compound & space group & method & m*$_{max}$ (electrons and holes, all directions) [m₀] \\
\hline
LiBeSb & F$\bar{4}$3m & r2SCAN meta-GGA & 0.31 \\
PbSnS$_{2}$ & Pmc2$_{1}$ & r²SCAN+rVV10 & 1.30 \\
Pt$_{2}$GeSiSe$_{2}$ & R3 & r²SCAN+rVV10 & 0.50 \\